Formula  Space group  Case  experimental value  Functional  Result
Ca4SiP4  No. 218  -  -  r²SCAN  density 2.49 g/cm³; signed distance to the hull of all other phases (positive above) -43 meV per atom; cohesive energy 4.18 eV/atom
Li2SiO3  Aem2  -  Li2SiO3 (Cmc21): density 2.52 g/cm³  GGA-PBEsol  density 2.47 g/cm³
Cs7Li2Si2O8  No. 2  -  -  GGA-PBE  density 2.80 g/cm³; signed distance to the hull of all other phases (positive above) -5 meV per atom; cohesive energy 4.17 eV/atom; density of states at the Fermi level 0.11 per eV per atom
MnFeP2  Pmn21  -  -  r²SCAN  density 5.91 g/cm³; signed distance to the hull of all other phases (positive above) 42 meV per atom; cohesive energy 4.13 eV/atom; density of states at the Fermi level 0.42 per eV per atom
Ta3O4F7  No. 12  -  -  r2SCAN+rVV10  density 6.42 g/cm³; signed distance to the hull of all other phases (positive above) 74 meV per atom; cohesive energy 6.37 eV/atom
Na2TiGeO5  P4/nmm  -  density 3.56 g/cm³ (single crystal, X-ray density, X-ray diffraction)  r²SCAN  density 3.61 g/cm³; signed distance to the hull of all other phases (positive above) -12 meV per atom; cohesive energy 5.21 eV/atom
MgAl2Te4  R-3m  -  -  vdW-DF3-opt2  density 4.51 g/cm³; signed distance to the hull of all other phases (positive above) 32 meV per atom
Nd4HfTi3O14  R-3m  -  -  r²SCAN  density 6.61 g/cm³
CsBa2Br3Cl2  No. 14  -  -  r2SCAN+rVV10  density 4.30 g/cm³; signed distance to the hull of all other phases (positive above) 37 meV per atom; cohesive energy 4.14 eV/atom
Hf2N2IBr  No. 11  -  -  r2SCAN+D4  density 8.16 g/cm³; signed distance to the hull of all other phases (positive above) 23 meV per atom
Al4As3P  No. 156  -  -  r²SCAN  density 3.39 g/cm³; signed distance to the hull of all other phases (positive above) 12 meV per atom; cohesive energy 3.94 eV/atom
Au2Bi  Fd-3m  -  density 15.891 g/cm³ (maldonite, X-ray density)  GGA-PBEsol  density 15.97 g/cm³; density of states at the Fermi level 0.21 per eV per atom
Li2BaPt2  I4/mmm  -  -  r²SCAN  density 8.63 g/cm³; signed distance to the hull of all other phases (positive above) 63 meV per atom; cohesive energy 3.93 eV/atom; density of states at the Fermi level 0.14 per eV per atom
bismuth(III) bromide  No. 12  -  BiBr3 (P21/c): density 5.6 g/cm³ (printed as specific gravity)  r2SCAN+D4  density 5.14 g/cm³; signed distance to the hull of all other phases (positive above) -320 meV per atom
γ-CuI  F-43m  -  density 5.67 g/cm³ (cubic, 298 K)  r2SCAN+D4  density 5.88 g/cm³; signed distance to the hull of all other phases (positive above) 25 meV per atom
ThCl2F2  R-3m  -  -  r2SCAN+rVV10  density 4.56 g/cm³; cohesive energy 5.54 eV/atom
Bi2NF3  C2  no spin  -  r2SCAN+rVV10  density 8.45 g/cm³; cohesive energy 3.63 eV/atom
Heusler Au2ZrIn  No. 225  -  -  r²SCAN  density 12.84 g/cm³; signed distance to the hull of all other phases (positive above) 29 meV per atom; cohesive energy 4.26 eV/atom; density of states at the Fermi level 0.31 per eV per atom
LaPt  No. 187  -  -  r2SCAN+rVV10  density 10.21 g/cm³; signed distance to the hull of all other phases (positive above) 269 meV per atom; cohesive energy 6.14 eV/atom; density of states at the Fermi level 1.19 per eV per atom
TbPdGa2  Cmcm  -  -  r²SCAN  density 9.16 g/cm³; signed distance to the hull of all other phases (positive above) -19 meV per atom; density of states at the Fermi level 0.40 per eV per atom
LuSbO4  No. 13  -  -  r²SCAN  density 8.03 g/cm³; signed distance to the hull of all other phases (positive above) 18 meV per atom; cohesive energy 5.62 eV/atom
Tl2BaF4  I4/mmm  -  -  r2SCAN+rVV10  density 7.23 g/cm³; signed distance to the hull of all other phases (positive above) 14 meV per atom; cohesive energy 4.37 eV/atom
MgIr2Se4  No. 227  -  -  r²SCAN  density 7.97 g/cm³; signed distance to the hull of all other phases (positive above) 50 meV per atom; cohesive energy 4.36 eV/atom
CaAu  No. 62  -  -  GGA-PBE  density 7.65 g/cm³; signed distance to the hull of all other phases (positive above) -41 meV per atom; cohesive energy 3.29 eV/atom; density of states at the Fermi level 0.49 per eV per atom